DFT results

| formula | system | method | remark | monolayer thickness (from the uncoated surface's top atom to the molecules', not counting H) [Å] |
|---|---|---|---|---|
| clean GaN(101̄0) | ordered monolayer of the sulfonic acid C8H18O3S (R-SO3H → RSO3* + H*, R = octyl, H* on a surface anion), surface density 4.06 molecules per nm², 2 in each cell | rev-vdW-DF2 | this kind of calculation missed its lab check | 10.4 |
| clean AlN(101̄0) | ordered monolayer of the amine C10H6F17N (R-NH2 → RNH2*, R = 1H,1H,2H,2H-perfluorodecyl), surface density 3.24 molecules per nm², 1 in each cell | rev-vdW-DF2 | this kind of calculation missed its lab check; protons moved, so the layer isn't quite the equation's product | 12.9 |
| unmodified tantalum (110) | ordered monolayer of the phosphonic acid C6H2F5O3P (R-PO(OH)2 → RPO3H* + ½ H2, R = pentafluorophenyl), surface density 3.26 molecules per nm², 2 in each cell | rev-vdW-DF2 | this kind of calculation missed its lab check | 7.5 |
| bare Cu(100) | ordered monolayer of the alkyne C8H6 (R-C≡CH → RCC* + ½ H2, R = phenyl), 5.26 molecules per nm², 2 per cell | rev-vdW-DF2 | this kind of calculation missed its lab check | 6.0 |
| (1̄11) face of bare monoclinic ZrO₂ | ordered monolayer of the thiol C7H8S (R-SH → RS* + H*, R = benzyl, H* on a surface anion), surface density 4.51 molecules per nm², 2 in each cell | rev-vdW-DF2 | this kind of calculation missed its lab check; protons moved, so the layer isn't quite the equation's product | 6.4 |
| 4H-SiC(0001), with one OH on each top Si atom | ordered monolayer of the silanetriol C4H12O3Si (O-H* + R-Si(OH)3 → O-Si(OH)2R* + H2O, R = butyl), 4.07 molecules per nm², 1 per cell | rev-vdW-DF2 | this kind of calculation missed its lab check; on the hexagonally stacked one of this polytype's two terraces; the silanes aren't cross-linked | 6.4 |
| unmodified iridium (111) | ordered monolayer of the sulfonic acid C8H18O3S (R-SO3H → RSO3* + ½ H2, R = octyl), surface density 3.93 molecules per nm², 1 in each cell | rev-vdW-DF2 | this kind of calculation missed its lab check | 10.4 |
| uncoated beta-Ga₂O₃(010) | ordered monolayer of the sulfonic acid C6H6O3S (R-SO3H → RSO3* + H*, R = phenyl, H* on a surface anion), surface density 4.37 molecules per nm², 3 in each cell | rev-vdW-DF2 | this kind of calculation missed its lab check | 6.1 |
| bare WC(0001), ending in W | ordered monolayer of the thiol C6H6S (R-SH → RS* + ½ H2, R = phenyl), surface density 4.55 molecules per nm², 2 in each cell | rev-vdW-DF2 | this kind of calculation missed its lab check | 6.3 |
| unmodified aluminum (111) | ordered monolayer of the carboxylic acid C11H5F17O2 (R-COOH → RCOO* + ½ H2, R = 1H,1H,2H,2H-perfluorodecyl), surface density 2.9 molecules per nm², 1 in each cell | rev-vdW-DF2 | this kind of calculation missed its lab check | 12.9 |
| unmodified nickel (111) | ordered monolayer of the thiol C18H38S (R-SH → RS* + ½ H2, R = octadecyl), surface density 3.85 molecules per nm², 1 in each cell | rev-vdW-DF2 | this kind of calculation missed its lab check | 17.2 |
| Ge(111) with every atop Ge site capped by one H atom | ordered monolayer of the alkyne C12H5F17 (Ge-H* + R-C≡CH → Ge-CH=CHR*, R = 1H,1H,2H,2H-perfluorodecyl), surface density 3.61 molecules per nm², 2 in each cell | rev-vdW-DF2 | this kind of calculation missed its lab check | 15.0 |
| bare tetragonal SrTiO3(001), TiO2-ended | ordered monolayer of the alcohol C12H26O (R-OH → RO* + H*, R = dodecyl, H* on a surface anion), surface density 3.3 molecules per nm², 1 in each cell | rev-vdW-DF2 | this kind of calculation missed its lab check | 10.5 |
| clean NiAl(110) | ordered monolayer of the thiol C6HF5S (R-SH → RS* + ½ H2, R = pentafluorophenyl), surface density 3.46 molecules per nm², 2 in each cell | rev-vdW-DF2 | this kind of calculation missed its lab check | 6.3 |